crystal; space group; case; functional; result; experimental value
YCoSn; Pnma; -; PBE; "lattice parameter a 7.270 angstrom; b-axis length 4.584 angstrom; unit-cell edge length c 7.350 angstrom"; -
InNbC₂; P6₃mc; ε_biax = -1.2% in the (11-20) plane; PBEsol; "lattice parameter a 3.512 angstrom; unit-cell edge length c 11.14 angstrom; calculated density 6.390 g cm⁻³; mean nearest-neighbour distance 2.041 angstrom; shortest center-to-vertex distance in the C coordination polyhedron 1.937 angstrom; largest C–ligand distance in the first coordination shell 2.297 angstrom"; -
Li₅Fe₂Mn₅O₁₂; C2; -; PBE+U; "lattice parameter a 5.298 angstrom; b-axis length 8.892 angstrom; unit-cell edge length c 9.980 angstrom; β (conventional cell) 98.30 degrees"; -
Ni2In-type MnNiGe; -; [1-100] axis strained uniaxially by -1.5%; PBE; "lattice parameter a 4.046 angstrom; unit-cell edge length c 5.274 angstrom; calculated density 8.188 g cm⁻³; mean nearest-neighbour distance 2.436 angstrom; shortest center-to-vertex distance in the Ge coordination polyhedron 2.336 angstrom; largest Ge–ligand distance in the first coordination shell 2.708 angstrom"; unstrained MnNiGe (NiAs type, P63/mmc): a = 4.06 Å
AlB₃N₃P; P3m1; -; PBE+D3(BJ); "lattice parameter a 2.569 angstrom; unit-cell edge length c 11.55 angstrom; calculated density 3.332 g cm⁻³; mean nearest-neighbour distance 1.676 angstrom; shortest center-to-vertex distance in the B coordination polyhedron 1.561 angstrom; largest B–ligand distance in the first coordination shell 1.610 angstrom"; -
Cs₄PbSnSe₆; Cm; ε_biax = +2% in the (001) plane; PBE; "lattice parameter a 15.62 angstrom; b-axis length 7.806 angstrom; unit-cell edge length c 10.91 angstrom; calculated density 4.124 g cm⁻³; mean nearest-neighbour distance 2.949 angstrom; shortest center-to-vertex distance in the Cs coordination polyhedron 3.665 angstrom"; -
Rb₃Fe₂ZnF₉; P6₃/mmc; -; PBE+U; "lattice parameter a 6.092 angstrom; unit-cell edge length c 14.62 angstrom"; -
Si₅C₃; Cm; -; r²SCAN; "lattice parameter a 10.72 angstrom; b-axis length 3.222 angstrom; unit-cell edge length c 5.938 angstrom; calculated density 2.891 g cm⁻³; mean nearest-neighbour distance 1.862 angstrom; β (conventional cell) 98.99 degrees"; -
HfSnO₄; Cmmm; [100] axis strained uniaxially by +2%; PBE; "lattice parameter a 6.984 angstrom; b-axis length 6.908 angstrom; unit-cell edge length c 3.201 angstrom; calculated density 7.769 g cm⁻³; mean nearest-neighbour distance 2.092 angstrom; shortest center-to-vertex distance in the Sn coordination polyhedron 2.092 angstrom"; -
Pt₇PdGeSi₇; Pm; -; r²SCAN; "lattice parameter a 5.629 angstrom; b-axis length 7.221 angstrom; unit-cell edge length c 5.994 angstrom; calculated density 11.87 g cm⁻³; mean nearest-neighbour distance 2.425 angstrom; β (conventional cell) 90.15 degrees"; -
AgCuAs₂S₂; Pmn2₁; ε_biax = +0.5% in the (001) plane; PBE; "lattice parameter a 3.906 angstrom; b-axis length 11.94 angstrom; unit-cell edge length c 5.658 angstrom; calculated density 4.851 g cm⁻³; mean nearest-neighbour distance 2.328 angstrom; shortest center-to-vertex distance in the S coordination polyhedron 2.253 angstrom"; -
PbSnPAs; R3m; -; PBE+D3(BJ); "lattice parameter a 4.118 angstrom; unit-cell edge length c 26.44 angstrom; calculated density 5.541 g cm⁻³; mean nearest-neighbour distance 2.593 angstrom"; -